{"compound": "SrPd4Al8", "space_group": "I4/mmm", "method": "r²SCAN+rVV10", "formation energy [eV/atom]": -0.67}